According to r2SCAN molecular dynamics, the recoil ejection of Cu from the surface of bare Cu(110) (kick along the outward normal to the Cu atom, which has 11 Cu-Cu bonds to the surface and lies 1.14 Å below the highest atom, 0.72 nm² cell at 0 K, one trajectory after a recoil of 5.978 eV) has an outward normal displacement of Cu at t = 98.04 fs of 3.53 Å, an outward normal displacement of Cu at t = 120.01 fs of 4.06 Å, an outward normal displacement of Cu at t = 147.49 fs of 4.59 Å, an outward normal displacement of Cu at t = 175.93 fs of 5.03 Å and an outward normal displacement of Cu at t = 217.78 fs of 5.57 Å.